Calculated properties

Pb2HfNbO6 (space group Fm-3m) was studied in DFT (LDA), where its density of states within about 0.2 eV of the Fermi energy equals 0.419 states/eV per atom.
Within DFT-PBE, LaTaN2F2 (space group Cmc21) (+1.12% shear deformation between [001] and [010]) is found to have a ΔE vs. the undeformed cell of 0.238 meV atom⁻¹ and a shear component of the stress tensor of 0.447 GPa.